Calculated properties

- bare Al(100), recoil ejection of Al from the surface, kick along the outward normal to the Al atom, which has 12 Al-Al bonds to the surface and lies 2.03 Å below the highest atom, 1.27 nm² cell at 0 K, one trajectory after a recoil of 12.36 eV: r2SCAN molecular dynamics backward pull on the Al atom 5.79 fs into the trajectory 2.94 eV/Å, backward pull on the Al atom 11.97 fs into the trajectory 5.87 eV/Å, backward pull on the Al atom 17.89 fs into the trajectory 5.11 eV/Å, backward pull on the Al atom 26.33 fs into the trajectory 0.65 eV/Å, backward pull on the Al atom 35.3 fs into the trajectory -0.16 eV/Å, backward pull on the Al atom 42.75 fs into the trajectory 0.70 eV/Å